## Ir2Ni in Pnma, neutral Ir vacancy (site 1 of 2), 24-atom cell
rev-vdW-DF2 results
density of electronic states g(E) within roughly 0.4 eV on either side of the Fermi level: 1.343 states/eV per atom

## In6Rh5 in Immm, #71
HSEsol results
density of electronic states g(E) within roughly 0.4 eV on either side of the Fermi level: 0.313 states/eV per atom

## Ba4CuPt7 in P2/m, #10, distant dopant pair
r2SCAN results
density of electronic states g(E) within roughly 0.4 eV on either side of the Fermi level: 0.417 states/eV per atom
pair interaction energy (negative = attractive): -0.032 eV

## Mo3Pt8W in C2/m, #12
TM results
density of electronic states g(E) within roughly 0.4 eV on either side of the Fermi level: 0.579 states/eV per atom

## Mn2Ni5Pt in Pbam, #55, neutral V_{Mn}, calculated in a cell of 32 atoms
PBEsol results
density of electronic states g(E) within roughly 0.4 eV on either side of the Fermi level: 1.246 states/eV per atom
spin polarization near E_F: 9.49 %
total spin magnetic moment of the cell: 33.03 μB
largest local magnetic moment (spin contribution): 3.130 μB

## Hf2PdZnGe2 in Pmc21
r2SCAN results
density of electronic states g(E) within roughly 0.4 eV on either side of the Fermi level: 0.490 states/eV per atom

## Al3Pd2Sc3Si in P31m, #157
r2SCAN+SOC results
density of electronic states g(E) within roughly 0.4 eV on either side of the Fermi level: 0.443 states/eV per atom

## β1-Cu3Al, Al-site Bi, site fraction 1/8
PBEsol results
density of electronic states g(E) within roughly 0.4 eV on either side of the Fermi level: 0.278 states/eV per atom

## covellite CuS in P63/mmc, P substituting for S (4-fold site), 16.7% P
HSE12s results
density of electronic states g(E) within roughly 0.4 eV on either side of the Fermi level: 0.248 states/eV per atom

## AlInZnZr in Pmmm, #47, Mg_{In}, sublattice concentration 1/8
HSE12s results
density of electronic states g(E) within roughly 0.4 eV on either side of the Fermi level: 0.240 states/eV per atom

## CNbSnTi in P-3m1, #164
OFR2 results
density of electronic states g(E) within roughly 0.4 eV on either side of the Fermi level: 0.513 states/eV per atom

## CuNiP2Sr2 in P-6m2, #187
r2SCAN+SOC results
density of electronic states g(E) within roughly 0.4 eV on either side of the Fermi level: 0.410 states/eV per atom